DFT results

ordered In0.4Al0.6As (Cm, No. 8), neutral V_As defect (site 1 of 5), 30-atom simulation cell by r2SCAN meta-GGA -> computed largest E_g near the Fermi energy 0.330 eV, computed energy gap between occupied and unoccupied states 0.000 eV